Calculated properties

IrNiCu<sub>4</sub> in P4/mmm
functional: GGA-PBEsol
density of states within about 0.2 eV of the Fermi energy: 0.800 states/eV per atom
VRH shear modulus G: 70.80 GPa
E<sub>Hill</sub>: 190.6 GPa
elastic tensor component C<sub>11</sub>: 303.7 GPa
elastic tensor component C<sub>12</sub>: 153.4 GPa
elastic tensor component C<sub>13</sub>: 184.7 GPa